Computed values

amorphous InGaZnO4 with 6.9 OH per nm², surface O atom (bonded to Ga and In; accepting an H bond from N; 1.2 Å below the adsorbate-free surface's top heavy atom) beside reacted ZrCp(NMe2)3 (turned into C11H24N3Zr (with H from the slab, on Ga and O)), coverage 0.86 per nm² by r²SCAN+rVV10 (remark: one small patch, and a learned potential made the glass; the surface is metastable, as it has a lower form; other products may be lower) => interatomic distance between bonded O and Ga atoms 1.80 angstrom, interatomic distance between bonded O and In atoms 2.07 angstrom, H-to-acceptor distance in the hydrogen bond received from nitrogen 1.59 angstrom